Calculated properties

GGA-PBE run on Au4 V1(110) slab (I4/m, no. 87), 13.8-Å-thick slab finished: N(E) within ~0.2 eV of E_F = 0.944 states/eV per atom, spin polarization near the Fermi level = 58.42 %, largest local magnetic moment (spin contribution) = 2.131 μ_B
WC run on zinc blende GaAs(110) slab (F-43m, no. 216), 12.1-Å-thick slab (remark: doubtful: it includes the strain energy of another functional's geometry) finished: surface formation energy = 0.7 J/m2 [experimental value: surface energy 0.76 J/m² ((110) face, fracture surface energy)]
optB88-vdW run on As1 Nb2 P1(100) slab (Imm2, no. 44), 8.4-Å-thick slab (remark: doubtful: it includes the strain energy of another functional's geometry) finished: surface formation energy = 2.5 J/m2
GGA-PBE run on H2 K1 Rb1(11-20) slab (R-3m, no. 166), 4.1-Å-thick slab finished: E_vac − E_VBM = 3.4 eV